First-principles data

Formula, Symmetry, System, Theory, Remark, Result, expt.
NiCo8LaSi4, I4/mcm, -, r²SCAN, -, site magnetic moment (max.) 1.66 Bohr magnetons; magnetic polarization J 0.60 T; absolute DOS spin polarization at EF 29 %; energy gain of the FM state over the most stable alternative spin configuration 22 meV per magnetic atom, -
Zr3SnO8, P-43m, neutral O vacancy, r²SCAN, -, net magnetic moment of the vacancy supercell relative to the pristine supercell 0.00 Bohr magnetons, -
Mg2ZrO4, P4122, (112) surface, r²SCAN, -, surface energy 1.56 J/m2, -
In2PdCdTe4 (110), I-42m, -, r²SCAN, -, surface energy 0.27 J/m2, -
Mg3HfBe2B26, C2, -, HSE06, -, "calculated smallest direct band-gap energy Eg,dir 1.49 eV; calculated Eg (with SOC) 1.41 eV", -
BeZnTe2, I-42d, carriers: holes, "PBEsol, with the gap widened to HSE06's", -, optical dielectric constant ε∞ with the gap opened to match HSE06 7.3; total (electronic + ionic) dielectric constant with the gap shifted to that of HSE06 9.2, -
ReLiO2F4 (001), P-421m, -, r²SCAN+rVV10, -, surface energy 0.15 J/m2, -
TiV2MoO10, P21, -, r²SCAN+U, -, magnetic moment 0.00 μB per atom, -
Cd3Zr2 (01-12), R-3m, -, PBEsol, -, workfunction 4.12 eV, -
Mg23Cd7AuGaO32, Cm, (001) surface, r²SCAN, may be polar, surface energy 1.55 J/m2, -
In2Ta3C2 (0001), P63/mmc, -, r²SCAN, -, surface energy 0.96 J/m2, -
AlSeF7, P-1, -, rev-vdW-DF2, -, density ρ 3.00 g/cc; decomposition energy (negative if stable) 23 meV atom⁻¹, -
Ba4Sr5Mn8TiO27, R3m, -, r²SCAN, -, modulus of rigidity (G) 35 GPa; tensile modulus 92 GPa, -
BeCu2Mg3 (111), Fd-3m, -, r²SCAN, -, workfunction 3.39 eV, -
Rb4Si5O12, P-4, -, r²SCAN+rVV10, -, mean atomic volume 15.9 Å3/atom, -
AlWB (170), Cmcm, -, r²SCAN, -, surface energy 2.17 J/m2, -
PbBe3O4, Ama2, (111) surface, r²SCAN, -, surface energy 0.90 J/m2, -
Zr2CO, Fd-3m, -, r²SCAN, -, mean atomic volume 12.6 Å3/atom, -
CuPt5As, P4/mmm, -, r²SCAN+rVV10, -, mean atomic volume 15.3 Å3/atom, -
TlIO7Se, P1, -, r²SCAN+rVV10, -, bulk modulus B0 34 GPa, -
CsSiCl2F3, R3, -, r²SCAN+rVV10, -, formation energy from the elements -2.73 eV per atom, -
CsRbSH2Se, P21, -, r²SCAN+rVV10, -, hole self-trapping energy 0.85 eV; hole polaron level above the VBM 2.27 eV, -
BiTaO5, Cc, -, HSE06, -, "calculated smallest direct band-gap energy Eg,dir 2.12 eV", -
LaNiIn4, Cmcm, -, r²SCAN, -, density ρ 7.91 g/cc; decomposition energy (negative if stable) -21 meV atom⁻¹; atomization energy per atom 3.52 eV per atom; N(EF) 0.37 per eV per atom, -
Pt2NiP6, P-3, -, HSE06, -, calculated band gap 0.21 eV, -
RhPO4, Pnma, (101) surface, r²SCAN, -, surface energy 0.94 J/m2, -
USrO4, Cmmm, -, r²SCAN, -, density ρ 6.59 g/cc; decomposition energy (negative if stable) 92 meV atom⁻¹; atomization energy per atom 6.46 eV per atom, -
InZn2HgNaTe5, P212121, -, "r²SCAN+rVV10, for its lowest face", -, specific surface energy 0.35 J/m2; surface ionization energy 5.06 eV, -
CuPdSb2, P-3m1, -, r²SCAN, -, magnetic moment 0.00 μB per atom, -
lambda-LaBO3, -, -, HSE06, without LO-TO splitting, highest optical phonon frequency at Γ 1407 cm^-1, -
bismoclite (BiOCl), -, -, HSE06, -, calculated band gap 3.57 eV, "band gap = 3.46 eV (298 K, indirect, optical absorption)"
CdHg2Se2S, Cmc21, -, HSE06, -, calculated band gap 0.62 eV, -